DFT (LDA) run on TlGa2P3 (I-4m2) (remark: without LO-TO splitting) finished: highest phonon wavenumber at q = 0 (without LO–TO splitting) = 357 cm-1
PBE+U run on MnTa₂O₇ (Cm) finished: highest spin moment of any atom = 3.280 Bohr magnetons
MACE-MPA-0 (machine-learned potential) run on V₂Al₅ (P4/mbm), uniaxial strain ε = +1% along [100] finished: average volume per atom = 15.8 Å^3/atom
SevenNet-l3i5 (machine-learned potential) run on Sc₄Ti₃O₁₂ (R3̄) finished: min. optical phonon freq. at Γ (imag. as negative) = 100.8 cm-1